BaAl$_2$Si$_2$ (barium aluminum silicide) in I4/mmm by r2SCAN => zz component of the Ba electric-field-gradient tensor in its principal axis system -0.83 ×10²¹ V/m², EFG asymmetry parameter η at the Ba site 0.00, absolute value of the nuclear quadrupole coupling constant of barium 4.76 MHz, position of the highest-frequency peak in the barium NQR spectrum 2.38 MHz, zz component of the Al electric-field-gradient tensor in its principal axis system -0.99 ×10²¹ V/m², EFG asymmetry parameter η at the Al site 0.00
Cu$_2$ZnSnS$_4$ (CZTS) in P$\bar{4}$2m by HSE06 => calculated smallest direct band-gap energy E$_g$,dir 1.05 eV, calculated energy gap including spin-orbit interaction 0.98 eV, calculated minimum direct band gap with spin-orbit coupling 1.04 eV
Ba$_3$P$_2$Se$_8$ in P2$_1$/c by r²SCAN+rVV10 => bulk modulus K 33 GPa
La-Rh-Au compound La$_5$RhAu$_2$ in Pbam by r2SCAN => bare Drude plasma energy 2.33 eV, smallest principal Drude plasma energy ħω_p 2.04 eV, lowest plasmon frequency 11.20 eV, Q$_{LSP}$ (−ε′/ε″) at 633 nm 0.48, total solar absorptance of an opaque surface 38 %, visible transmittance T$_{vis}$ at a film thickness of 10 nm 31 %
Ta-Co-Al compound Ta$_3$Co$_8$Al in P3m1 by r2SCAN => Ta 5d projected DOS at the Fermi level (states/eV per Ta atom) 0.93, Co 3d projected DOS at the Fermi level (states/eV per Co atom) 1.11, Al 3p projected DOS at the Fermi level (states/eV per Al atom) 0.22
BaNd2Mn2O7 in I4/mmm by HSE06 (remark: 4f levels left out) => calculated band gap 0.00 eV
NiPd2Zn9 in P-1 by r2SCAN => cell volume per atom 13.7 Å³ per atom
AuPd3Te8 in C2/m by r²SCAN+rVV10 => Pd 4d projected DOS at the Fermi level (states/eV per Pd atom) 0.35, Au 5d projected DOS at the Fermi level (states/eV per Au atom) 0.24, Te 5s projected DOS at the Fermi level (states/eV per Te atom) 0.035, Te 5p projected DOS at the Fermi level (states/eV per Te atom) 0.59
Ba2InGe3 in Cm by r2SCAN => plasma energy 2.95 eV, r.m.s. Fermi speed 4.86 ×10⁵ m/s, figure of merit ρ$_{0λ}$ 28.8 ×10⁻¹⁶ Ω m², lowest plasma frequency ω$_p$ 2.70 eV, maximum plasma frequency 3.29 eV, resistivity scaling figure of merit ρλ for the best axis 24.4 ×10⁻¹⁶ Ω m²
Cr-Mn-Ru compound CrMn$_2$Ru in P4/mmm by r2SCAN => lightness in the CIE L*a*b* color space 75, colour parameter a* 0.00, CIELAB b* -3, CIELAB chroma C* 3
Ti-Fe-Cu-Al compound TiFeCuAl in F$\bar{4}$3m by r2SCAN => plasma energy 3.88 eV, r.m.s. Fermi speed 3.51 ×10⁵ m/s, figure of merit ρ$_{0λ}$ 12.4 ×10⁻¹⁶ Ω m²
BeFe$_2$Br$_8$ (beryllium iron bromide) in P1 by r²SCAN+U+rVV10 shifted to the HSE06 gap => n(589 nm) at 19° from c 2.00, 589 nm refractive index along an indicatrix axis inclined at 39° to a 2.12, principal refractive index at 589 nm (29° from b) 2.20
Y-Ir-Sn compound YIrSn$_3$ in I4mm by r2SCAN => R at λ = 450 nm 57 %, R at λ = 550 nm 57 %, R at λ = 633 nm 58 %, R at λ = 650 nm 59 %
La$_5$BiTe$_5$ (lanthanum bismuth telluride) in C2/m by r²SCAN+rVV10 => N(E$_F$) with SOC 0.38 per eV per atom
Zr-Mn-Pd compound Zr$_4$MnPd in P4/mcc by r2SCAN => bulk modulus K 108 GPa
K$_4$SiO$_4$ (potassium orthosilicate) in P2$_1$/c by r2SCAN => electronic band gap at the r2SCAN level without SOC 3.67 eV
Ba-La-Mg compound Ba$_2$LaMg$_9$ in R$\bar{3}$m by r2SCAN => Ba 5d projected DOS at the Fermi level (states/eV per Ba atom) 1.42, La 5d projected DOS at the Fermi level (states/eV per La atom) 1.76, La 4f projected DOS at the Fermi level (states/eV per La atom) 0.17
Cs$_2$AgCeI$_6$ (cesium silver cerium iodide) in Fm$\bar{3}$m by r²SCAN+U => cell volume per atom 46.4 Å³ per atom
Y-Pt-In compound Y$_{10}$PtIn$_3$ in P6$_3$/mmc by r2SCAN => electron occupation of the 5p subshell per indium atom 2.6, mean energy of the filled indium 5p states measured from the Fermi level -1.84 eV
MgV4O8 in Pm by r²SCAN+U shifted to the HSE06 gap => RI (long-wavelength limit) 2.55, high-frequency dielectric constant 6.48, RI at 589 nm 3.49, Δn(λ → ∞) 0.078, Δn at 589 nm 0.733, photon energy at which the direct absorption coefficient reaches 1 μm⁻¹ 1.73 eV
RbAgRuBr$_6$ (rubidium silver ruthenium bromide) in C2 by r²SCAN+rVV10 => largest sphere-integrated spin magnetisation 1.28 Bohr magnetons
Sr3In3Sn2 in Cmcm by r2SCAN => worst-axis ρ$_{0λ}$ 97.1 ×10⁻¹⁶ Ω m²
Ca$_4$TiTa$_3$N$_8$ (calcium titanium tantalum nitride) in R$\bar{3}$m by r2SCAN => zz component of the Ti electric-field-gradient tensor in its principal axis system -0.96 ×10²¹ V/m², EFG asymmetry parameter η at the Ti site 0.00, absolute value of the nuclear quadrupole coupling constant of titanium 5.73 MHz, position of the highest-frequency peak in the titanium NQR spectrum 1.23 MHz, zz component of the Ta electric-field-gradient tensor in its principal axis system 4.03 ×10²¹ V/m², EFG asymmetry parameter η at the Ta site 0.04
Li$_2$MnF$_6$ (lithium hexafluoromanganate(IV)) in P$\bar{3}$m1 by r²SCAN+U => m$_e$* in the ab plane 42 m0, electron mass parallel to the c-axis 44 m0